Simulation summary

Q: What does r²SCAN give for Al1 Co1 Fe7 Nb3 in P3m1?
A: The magnetic moment at the Co site is 1.76 Bohr magnetons and the magnetic moment at the Al site is -0.08 Bohr magnetons.